We ran PBEsol on the FeB (001) surface (space group Cmcm) (10.3 Å film) and found that its vacuum work function is 5.1 eV. When FeB (Pnma) is measured, the work function is 3.6 eV.
When neutral antisite Sn on the Ge sublattice (6-fold site) in SnGe2SeTe2 (space group P3m1) (24-atom cell, from the pure elements) is calculated with PBEsol (remark: doubtful: it includes the strain energy of another functional's geometry), the formation energy is -0.4 eV.
When Si incorporated on the Ti sublattice in rutile (TiO2) (1 in 8) is calculated with GFN1-xTB (tight binding), the calculated widest gap in the density of states around EF is 1.495 eV and the calculated HOMO-LUMO energy gap ΔEHL is 1.495 eV. As measured, undoped TiO2 (rutile, P42/mnm) has a band gap of 3.0 eV.
When Sr4SiIBr3 (space group P-43m) is calculated with HSE03, the calculated widest gap in the density of states around EF is 0.523 eV and the calculated HOMO-LUMO energy gap ΔEHL is 0.523 eV.